{"compound": "monoclinic WMo₂S₄Te₂", "space_group": "#8", "system": "two-dimensional (2D) nanosheet, 2-layer", "method": "HISS+SOC", "average electron effective mass [mₑ]": 0.70}
{"compound": "La2PtCu3Al4", "space_group": "C222", "system": "Sn substituting for Al (site 2 of 3), 1 in 12", "method": "r²SCAN+rVV10", "energy of substitution [eV]": -0.29}
{"compound": "monoclinic NiS₂", "space_group": "#14", "system": "two-dimensional (2D) nanosheet, 2-layer", "method": "r²SCAN+rVV10", "ionization potential (IP) [eV]": 5.15}
{"compound": "hexagonal Y₃CuGa₂Al₃(101̄0) surface", "space_group": "#189", "system": "17.9 Å thick", "method": "r²SCAN+rVV10", "electron work function [eV]": 3.29}